Computed values

compound; space group; system; functional; remark; result
surface dissociation step CHCCHCC* + * → CCCHCC* + H* on Al/Ru-terminated RuAl(110); -; -; rev-vdW-DF2; not checked against measurements; reaction energy relative to isolated adsorbed species, without coadsorbate interactions 0.27 eV
Ti adatom on Si/Ti-terminated C54 TiSi2(100); -; ideal bulk-terminated cut, axes labelled a < b < c; RPBE; "not checked against measurements; may depend on the cell's size; may not be converged with the cell's size; uses lower magnetic states in which it wasn't relaxed; this ideal face wouldn't be stable in equilibrium"; effective formation energy (stoichiometric bulk reference, 300 °C) -0.17 eV
amorphous ternary oxide containing gallium and zinc in a mole ratio of 1 to 5; -; Zn atom (bonded to 4 O at 1.94 to 2.06 Å), quenched, defect-free, sample ID 7; r²SCAN with semicore states; "such values missed their lab check; a learned potential made the glass"; ⁶⁷Zn C_Q -15.7 MHz
HfC; Fm-3m; dissolved Os, rich limits set by the pure elements or spontaneous vacancies, ignoring other compounds; optB86b-vdW on r²SCAN geometries; not checked against measurements; "activation energy for interstitial diffusion at equilibrium under Hf-rich conditions, referenced to the most stable site 6.87 eV; activation energy for interstitial diffusion at equilibrium under C-rich conditions, referenced to the most stable site 8.29 eV"
disilicon dinitride oxide; #36; B–N complex (B_Si–N_O), charge 0, spin 1, about C1 symmetry, nucleus: N with 1 B at 1.55 Å and 2 Si at 1.72 to 1.73 Å, 2.53 Å from the atom with the most spin; hybrid DFT (HSE06); -; p-projected spin magnetization within the atom's PAW sphere 0.044 electrons
Cl diffusion along the Σ9 (114)[1-10] symmetric tilt grain boundary in bcc Mo; -; -; RPBE; the same calculation in r2SCAN missed its lab check; "Ea along [11̄0], with any defect formation energy included 1.23 eV; Ea along [221̄], with any defect formation energy included 2.81 eV; change in diffusion activation energy from bulk to boundary (direction of lowest activation energy) -1.77 eV; activation enthalpy of s·δ·Dgb relative to volume diffusion, lowest-energy direction -3.99 eV"
TaBr₅* dissociation to TaBr₄* + Br* on the (110) face of Al-terminated Al₃Ta carrying 7.2 CH₃ per nm²; -; A = 1.4 nm²; RPBE//rev-vdW-DF2; "the layer has a lower arrangement that the search missed; the layer rearranges into a lower form than its reference; no saddle was found on the path; it binds differently on the clean surface"; gas-referenced peak energy of the proposed pathway relative to that on the bare surface 2.20 eV
α-cristobalite SiO2(101) with 4.9 single silanols per nm²; -; "reaction O-AlMe(OiPr)* + H2O → O-AlMe(OH)* + iPrOH (co-reactant's ligand exchange; following O-H* + AlMe2(OiPr) → O-AlMe(OiPr)* + CH4; the grafted Al is bonded to one O and one OH of the surface), 1.63 nm² cell"; HSE06-D3(BJ)//r²SCAN+rVV10 with a ωB97M-V cluster correction; r2SCAN+rVV10 missed its lab check on barriers; "energy barrier relative to the adsorbed reactants 0.46 eV; transition-state energy relative to the separated reactants -0.51 eV; reverse barrier from the adsorbed products 0.18 eV; overall barrier for reaction and desorption, taken as the largest uphill energy difference from any earlier to any later state 1.51 eV"
decomposition of surface-bound HCHO to surface-bound CH₂ and O on Ru(0001) with 2.0 coadsorbed CH₂CHCHCH₂ per nm²; -; A = 1.02 nm²; rev-vdW-DF2; not checked against measurements; reaction energy relative to isolated adsorbed species, without coadsorbate interactions -0.91 eV
a shorted capacitor of polar (Pca21) Hf0.5Zr0.5O2 (001) between Mo(110) electrodes; -; 8 cation planes thick, ordered alloy, bcc Mo strained to fit the film, abrupt single-domain model, polarization counted from cubic fluorite, with Sr in place of all the outermost cations and 1 O removed for each outermost cation at its top interface, polarized toward the top interface; r²SCAN+rVV10; "not checked against measurements; the film became distorted at an interface"; mid-film out-of-plane polarization as a fraction of the bulk value 118 %
amorphous ternary oxide containing indium and gallium in a mole ratio of 3 to 1; -; "O atom (neighbours In at 2.06 Å (which has 5 O), In at 2.09 Å (4 O), In at 2.14 Å (6 O); 3.53 Å from the defect) at an O vacancy (charge +2; the missing O was bonded to 3 In; nearest metals In at 2.5 Å, In at 2.6 Å, In at 2.9 Å, Ga at 3.1 Å and In at 3.2 Å), broadening of 1 eV, energy axis shifted so the ZnO peak matches experiment"; r²SCAN with half a core hole; "not checked against measurements; a learned potential made the glass; includes a lasting rearrangement of the glass"; "O K-edge XANES peak height (absolute cross section, peak 1 of 6) 1.04 Mb; oxygen K-edge photoabsorption cross section at peak 2 of 6 0.86 Mb; O K-edge XANES peak cross-section (peak 3 of 6) 0.65 Mb; O K-edge XAS peak cross-section (peak 4 of 6) 0.63 Mb; O K-edge XAS peak cross-section (peak 5 of 6) 0.45 Mb; O K-edge XAS peak cross-section (peak 6 of 6) 0.50 Mb"
hafnium disilicide; #63; unsupported Ø 0.82 nm nanowire with [100] axial orientation, made, 12 atoms/cell, cell formula Hf₄Si₈, 300 K, I ∥ wire axis; PBEsol on rescaled r²SCAN geometries; "not checked against measurements; partly reconstructed from the ideal cut"; "ballistic conductance at E − EF = -0.2 eV 3.58 G₀; ballistic conductance at E − EF = -0.1 eV 3.39 G₀; ballistic conductance at E − EF = +0.1 eV 2.99 G₀; ballistic conductance at E − EF = +0.2 eV 3.00 G₀"
CoCl₂(101̄4) with a single CoCl₂ unit added; -; reaction Co(CO)2* + 2 Cl* → CoCl2(CO)2(g) at the added Co atom (originally bonded to 4 Cl), cell area 1.49 nm²; ωB97M-V//r²SCAN+rVV10; "not checked against measurements; another spin state is close in energy"; energy to desorb the etch product 1.60 eV
substitutional Ti at the W site in a freestanding 2H-WSe₂ monolayer under a compressive biaxial strain of 2%; -; -; hybrid DFT (HSE06); such sites, shapes and spins missed their lab check; "Bader charge of Ti for the defect in charge state -1 1.57 e; total magnetic moment (spin only) in charge state -2 0.0 μB; dNN(Ti–Se), q = -2 2.51 Å; Bader charge of Ti for the defect in charge state -2 1.56 e"
hexagonal germania; -; germanium–oxygen divacancy (V_Ge–V_O), charge +1, spin 1/2, about C1 symmetry, nucleus: Ge with 4 O at 1.74 to 1.77 Å, 1.77 Å from the atom with the most spin; PBEsol on HSE06 geometries; the isotropic part lacks core polarization; "isotropic hyperfine coupling A_iso of the ⁷³Ge nucleus 26.5 MHz; b(⁷³Ge) (hyperfine tensor with A∥ = a + 2b) -0.55 MHz"
3C-gallium phosphide; -; O–vacancy complex (O_P–V_Ga), charge 0, spin 1, about C3v symmetry, nucleus: O with 3 Ga at 1.99 Å, part of the defect, 4.25 Å from the atom with the most spin; DD-PBE0 on HSE06 geometries; -; "a_iso(¹⁷O) 0.71 MHz; electron–nuclear dipolar coupling constant T for ¹⁷O (A∥ = A_iso + 2T) 0.02 MHz; ¹⁷O nuclear quadrupole coupling e²Qq/h 7.26 MHz; spin-up minus spin-down electron count in the atom's Voronoi cell 0.003 electrons"